[r2SCAN] jacutingaite (HgPt2Se3): Hg 5d PDOS at EF (states/eV/Hg atom) = 0.011, Pt 5d PDOS at EF (states/eV/Pt atom) = 0.088, Se 4p PDOS at EF (states/eV/Se atom) = 0.095
[r2SCAN+rVV10] CsAuSnS3 (space group C2/m): enthalpy of formation = -0.74 eV/atom
[r2SCAN+U] BaNi2(PO4)2 (space group R-3): m* of holes parallel to the (001) plane = 3.3 m_0
[r2SCAN] AlZr4Se8 (space group F-43m): number of 3p electrons per aluminum atom in filled states = 1.6, number of 4d electrons per zirconium atom in filled states = 2.8, number of 4p electrons per selenium atom in filled states = 4.6, selenium 4p band centre (filled states only, Fermi level at zero) = -3.73 eV